{"compound": "NiPd3O6", "space_group": "Pbam, no. 55", "system": "start: r²SCAN+U", "method": "spin-polarised G0W0@r²SCAN+U (with r²SCAN+U's spin-orbit coupling added)", "energy of the lowest empty d state above the CBM (G0W0 on r2SCAN+U, with SOC) [eV]": 0.00}